formula  space group  case  method  result  measured
Sr3MgTa2O9  No. 165  -  r2SCAN meta-GGA  density 6.86 g/cm³; energy above competing phases -54 meV/atom; cohesive energy 6.56 eV/atom  -
NiTh2N3  No. 71  -  r2SCAN meta-GGA  density 10.98 g/cm³; energy above competing phases -5 meV/atom; cohesive energy 6.59 eV/atom; states at Fermi level 0.23 per eV per atom  -
LaGaGe  No. 109  -  r2SCAN meta-GGA  density 6.64 g/cm³; energy above competing phases 10 meV/atom; cohesive energy 4.40 eV/atom; states at Fermi level 0.30 per eV per atom  -
SmBe2Si2  No. 139  -  r2SCAN meta-GGA  density 4.90 g/cm³; energy above competing phases 105 meV/atom; states at Fermi level 0.35 per eV per atom  -
La2Os  No. 139  -  DFT (PBE)  density 10.35 g/cm³; cohesive energy 5.53 eV/atom; states at Fermi level 0.86 per eV per atom  -
ThBi2  No. 129  -  DFT (PBE)  density 11.09 g/cm³; energy above competing phases -44 meV/atom; cohesive energy 4.32 eV/atom; states at Fermi level 0.43 per eV per atom  -
K2CoIrS4  No. 10  -  r2SCAN+rVV10  density 4.95 g/cm³; cohesive energy 4.18 eV/atom  -
tetragonal GeAs  -  -  r2SCAN meta-GGA  density 6.01 g/cm³; energy above competing phases 149 meV/atom; cohesive energy 3.29 eV/atom; states at Fermi level 0.24 per eV per atom  density = 6.1 g/cm³ (tetragonal high-pressure phase (distorted NaCl), quenched, X-ray density)
defect chalcopyrite ZnGa2Te4  No. 82  -  r2SCAN+rVV10  density 5.64 g/cm³; energy above competing phases -17 meV/atom; cohesive energy 2.98 eV/atom  density = 5.67 g/cm³ (defect chalcopyrite, structure type marked uncertain)
CdCl2  No. 58  -  r2SCAN+D4  density 4.13 g/cm³; energy above competing phases 16 meV/atom  CdCl2 (C19, R-3m): density = 4.047 g/cm³
Y2O2(CO3)  C2/c  -  r2SCAN meta-GGA  density 4.62 g/cm³; energy above competing phases -58 meV/atom; cohesive energy 6.85 eV/atom  -
Zr2GeSb3  No. 26  -  r2SCAN meta-GGA  density 7.55 g/cm³; energy above competing phases -3 meV/atom; cohesive energy 4.46 eV/atom; states at Fermi level 0.27 per eV per atom  -
Ba3AlSnF5  No. 160  -  r2SCAN meta-GGA  density 4.87 g/cm³; energy above competing phases 45 meV/atom; cohesive energy 4.93 eV/atom  -
VPS  Immm  -  DFT (PBE)  density 4.43 g/cm³; energy above competing phases 125 meV/atom; cohesive energy 4.63 eV/atom; states at Fermi level 0.47 per eV per atom  -
wurtzite LaN  -  -  r2SCAN+rVV10  density 5.86 g/cm³; cohesive energy 6.05 eV/atom  LaN (Fm-3m): cohesive energy = 289 kcal/mol (six-coordinate structure); LaN (cubic, Fm-3m): density = 6.73 g/cm³ (298 K)
NaIO3  No. 62  -  r2SCAN+rVV10  density 4.60 g/cm³; energy above competing phases -95 meV/atom; cohesive energy 3.24 eV/atom  density = 4.277 g/cm³ (orthorhombic)
Ca5Si2N6  No. 15  -  r2SCAN meta-GGA  density 3.07 g/cm³; energy above competing phases -36 meV/atom; cohesive energy 5.08 eV/atom  -
Lu4ON3  No. 221  -  DFT (PBE)  density 11.82 g/cm³; energy above competing phases 0 meV/atom; cohesive energy 6.51 eV/atom; states at Fermi level 0.15 per eV per atom  -
Ac2AsBr2  P-3m1  -  vdW-DF3-opt2  density 6.57 g/cm³; energy above competing phases 10 meV/atom; states at Fermi level 0.33 per eV per atom  -
Ba3BN3  No. 123  -  r2SCAN meta-GGA  density 5.23 g/cm³; cohesive energy 4.81 eV/atom  -
Ba5Ta2Sb2O15  No. 164  -  r2SCAN meta-GGA  density 7.37 g/cm³; energy above competing phases 4 meV/atom; cohesive energy 5.89 eV/atom  -
Y5Pd2Tl  Cmcm  -  r2SCAN meta-GGA  density 6.83 g/cm³; energy above competing phases 82 meV/atom; cohesive energy 4.41 eV/atom; states at Fermi level 0.96 per eV per atom  -
ZrVP  No. 62  -  r2SCAN meta-GGA  density 6.27 g/cm³; energy above competing phases -120 meV/atom; cohesive energy 5.80 eV/atom; states at Fermi level 0.44 per eV per atom  -
Sr2SnF6  No. 129  -  r2SCAN+rVV10  density 4.84 g/cm³; energy above competing phases 17 meV/atom; cohesive energy 5.07 eV/atom  -
Tl2CdO2Cl4  C2/m  -  r2SCAN+rVV10  density 5.86 g/cm³; energy above competing phases 16 meV/atom; cohesive energy 2.94 eV/atom  -
KSiBO4  No. 159  -  r2SCAN meta-GGA  density 2.89 g/cm³; energy above competing phases 25 meV/atom; cohesive energy 6.01 eV/atom  -
CaLuPt2  No. 221  -  r2SCAN meta-GGA  density 12.37 g/cm³; energy above competing phases 7 meV/atom; cohesive energy 5.61 eV/atom; states at Fermi level 0.42 per eV per atom  -
Lu2Ru2Al  No. 15  -  BEEF-vdW  density 9.73 g/cm³; states at Fermi level 0.76 per eV per atom  -
PaOTe  No. 129  -  r2SCAN meta-GGA  density 8.87 g/cm³; energy above competing phases -62 meV/atom; cohesive energy 6.33 eV/atom; states at Fermi level 0.12 per eV per atom  -
YTh3O4Te4  P4mm  no spin  r2SCAN meta-GGA  density 8.39 g/cm³; cohesive energy 6.34 eV/atom; states at Fermi level 0.385 per eV per atom  -
RbBO2  R-3c  -  r2SCAN meta-GGA  density 3.30 g/cm³; energy above competing phases -51 meV/atom; cohesive energy 5.60 eV/atom  -
gamma-Na2MoO4  -  -  r2SCAN meta-GGA  density 3.27 g/cm³; cohesive energy 4.94 eV/atom  Na2MoO4 (cubic, H1_1 type, Fd-3m): density = 3.6 g/cm³